Simulation summary

We ran mBEEF on Be substituting for Al in RuAl2 [I4/mmm] (1 in 18) and found that its substitutional energy is 0.83 eV. We ran SevenNet-0 (machine-learned potential) on a Pb substitutional on Al (Pb_Al) in A15 AlNb3 (1 in 8) and found that its substitutional energy is 1.24 eV. When a Hf substitutional on Ti (Hf_Ti) in TiZrGe [I4/mmm] (1 in 10) is calculated with r2SCAN, the substitutional energy is 0.34 eV. We ran PET-MAD-S 1.6 (machine-learned potential) on a Cd substitutional on Ag (Cd_Ag) in ZnAg4 [C2/m] (1 in 24) and found that its substitutional energy is -0.04 eV. When Cu substituting for Nb in delta′-NbN [P63/mmc] (1 in 18) is calculated with PET-OMat-S (machine-learned potential), the substitutional energy is 2.91 eV. We ran PBEsol on a Sb substitutional on Pt (Sb_Pt) in L12 PtFe3 [Pm-3m] (1 in 8) and found that its substitutional energy is 0.38 eV. We ran r2SCAN+D3(BJ) on an As substitutional on P (As_P) in InNb4C2P [P-6m2] (1 in 4) and found that its substitutional energy is 0.74 eV. We ran r2SCAN on an In substitutional on Nb (In_Nb) (6-fold site) in Nb3B2 [P4/mbm] (1 in 18) and found that its substitutional energy is 4.12 eV. We ran PET-OMAD-S (machine-learned potential) on a Hf substitutional on W (Hf_W) (15-fold site) in W5Si3 [C2/c] (1 in 20) and found that its substitutional energy is -0.95 eV. When a Bi substitutional on Sn (Bi_Sn) (site 3 of 3) in Sn3TiS4Se4 [Pm] (1 in 6) is calculated with LDA (remark: doubtful: it includes the strain energy of another functional's geometry), the substitutional energy is 1.19 eV. We ran vdW-DF2 on a Ta substitutional on Nb (Ta_Nb) (site 3 of 4) in Pd3IrNb4Si4 [Pm] (1 in 8) (remark: doubtful: it includes the strain energy of another functional's geometry) and found that its substitutional energy is 0.29 eV. We ran OFR2 on a Te substitutional on Co (Te_Co) in CoPtO2 delafossite (1 in 7) (remark: doubtful: it includes the strain energy of another functional's geometry) and found that its substitutional energy is 5.25 eV. We ran r2SCAN+D3(BJ)-ATM on a Sc substitutional on La (Sc_La) in La2SrO4 [Fd-3m] (1 in 8) and found that its substitutional energy is -0.23 eV. We ran SevenNet-l3i5 (machine-learned potential) on an As substitutional on O (As_O) (6-fold site) in T′-CuLa2O4 [I4/mmm] (1 in 20) and found that its substitutional energy is 3.54 eV. We ran PBEsol+D3(BJ) on a C substitutional on N (C_N) (next to 4 Al) in Al3Ga4N3P4 [Cm] (1 in 9) (remark: doubtful: it includes the strain energy of another functional's geometry) and found that its substitutional energy is 2.45 eV. When a Nb substitutional on Ge (Nb_Ge) in Cu2GeTe3 [Cm] (1 in 5) is calculated with HSE06 (remark: doubtful: it includes the strain energy of another functional's geometry), the substitutional energy is 0.30 eV. When a Pt substitutional on In (Pt_In) in InAgSe2 [R-3m] (1 in 7) is calculated with HSE06, the substitutional energy is 0.56 eV. When a Hf substitutional on Y (Hf_Y) (site 3 of 3) in ScY5N6 [C2/m] (1 in 15) is calculated with HSE06 (remark: doubtful: it includes the strain energy of another functional's geometry), the substitutional energy is -0.59 eV. We ran HSE06 on an Al substitutional on Ge (Al_Ge) (site 4 of 6) in ordered Sn0.2Ge0.6Si0.2 [Cm] (1 in 18) (remark: doubtful) and found that its substitutional energy is 0.34 eV. When a Li substitutional on Pd (Li_Pd) in MnP-type PdSi (1 in 16) is calculated with PBEsol, the substitutional energy is 1.25 eV. When a Nb substitutional on Sb (Nb_Sb) (6-fold site) in Sb4Te3 [R-3m] (1 in 28) is calculated with PBEsol, the substitutional energy is 0.31 eV. When Mg substituting for Ag in SrAgVO4 [P21/m] (1 in 4) is calculated with PBEsol, the substitutional energy is -3.08 eV. We ran TM on a Ga substitutional on Zr (Ga_Zr) in monoclinic ZrO2 (1 in 8) (remark: doubtful: it includes the strain energy of another functional's geometry) and found that its substitutional energy is 7.57 eV. When a Sb substitutional on P (Sb_P) (site 2 of 3) in Ga7NP3As3 [Cm] (1 in 9) is calculated with HSE06 (remark: doubtful: the cells may differ in a second way, such as a distortion that only some of them made, so their differences needn't come from the stated change), the substitutional energy is -0.30 eV.